According to CCSD(T)//ωB97X-D3(BJ), the gas-phase dissociation SnCl2(OMe) → SnCl(OMe) + Cl (remark: not checked against measurements) has a bond dissociation energy at 0 K of 1.71 eV. According to PBE0-D3(BJ)//ωB97X-D3(BJ), the gas-phase bond fission of InCl₂(NSi₂H₆) yielding InCl(NSi₂H₆) + Cl (remark: not checked against measurements) has a bond dissociation energy at 0 K of 3.73 eV. According to B2GP-PLYP-D3(BJ)//ωB97X-D3(BJ), the unimolecular gas-phase decomposition of Mo(PF₃)₂ to Mo(PF₃) + PF₃ (remark: not checked against measurements; a ground state's spin is unsure) has a bond dissociation energy at 0 K of 1.83 eV. According to CCSD(T)//ωB97X-D3(BJ), the gas-phase dissociation SiH2(NEtMe) → SiH2 + NEtMe (remark: not checked against measurements) has a bond dissociation energy at 0 K of 2.95 eV. According to B2GP-PLYP-D3(BJ)//ωB97X-D3(BJ), the gas-phase dissociation W(CO)(NO) → W(NO) + CO (remark: not checked against measurements; spin-contaminated; a ground state's spin is unsure) has a bond dissociation energy at 0 K of 1.91 eV. At the r2SCAN-D4//ωB97X-D3(BJ) level, the gas-phase bond fission of GeH₃F yielding GeH₃ + F (remark: not checked against measurements) shows a bond dissociation energy at 0 K of 5.26 eV. At the r2SCAN-D4//ωB97X-D3(BJ) level, the gas-phase dissociation MnO(OH)2 → MnO(OH) + OH (remark: not checked against measurements) shows a bond dissociation energy at 0 K of 3.79 eV. At the ωB97M-V//ωB97X-D3(BJ) level, the gas-phase bond fission of Nb(O)H₃ yielding Nb(O)H₂ + H (remark: not checked against measurements) shows a bond dissociation energy at 0 K of 2.89 eV. According to B2GP-PLYP-D3(BJ)//ωB97X-D3(BJ), the gas-phase dissociation CdMe2 → CdMe + CH3 (remark: not checked against measurements) has a bond dissociation energy at 0 K of 2.60 eV. At the ωB97M-V//ωB97X-D3(BJ) level, the gas-phase bond fission of C₂H₃ yielding CH₂C + H (parent molecule: vinyl radical) (remark: not checked against measurements) shows a bond dissociation energy at 0 K of 3.24 eV. At the PBE0-D3(BJ)//ωB97X-D3(BJ) level, the gas-phase dissociation GaH2(PH3) → GaH2 + PH3 (remark: not checked against measurements) shows a bond dissociation energy at 0 K of 0.55 eV. According to CCSD(T)//ωB97X-D3(BJ), the gas-phase bond fission of BeCl₂ yielding BeCl + Cl (remark: not checked against measurements) has a bond dissociation energy at 0 K of 5.57 eV. According to r2SCAN-D4//ωB97X-D3(BJ), the gas-phase dissociation SeCl(NMe2) → SeCl + NMe2 (remark: not checked against measurements) has a bond dissociation energy at 0 K of 2.18 eV. At the ωB97M-V//ωB97X-D3(BJ) level, the gas-phase dissociation TiCl3(OSiMe3) → TiCl2(OSiMe3) + Cl (remark: not checked against measurements) shows a bond dissociation energy at 0 K of 3.81 eV. According to CCSD(T)//ωB97X-D3(BJ), the gas-phase dissociation MoO2Cl(OMe) → MoO2(OMe) + Cl (remark: not checked against measurements; some of this molecule's thresholds have a large triples correction) has a bond dissociation energy at 0 K of 4.29 eV. According to PBE0-D3(BJ)//ωB97X-D3(BJ), the gas-phase dissociation HfCl3(OSiMe3) → HfCl2(OSiMe3) + Cl (remark: not checked against measurements) has a bond dissociation energy at 0 K of 5.27 eV.